{"compound": "Ca2OPo", "space_group": "P4/nmm", "method": "GAM", "cell volume per atom [A^3/atom]": 25.5}
{"compound": "CoFe2RuSi4Sr2", "space_group": "C222", "method": "MACE-MPA-0 (machine-learned potential)", "cell volume per atom [A^3/atom]": 17.4}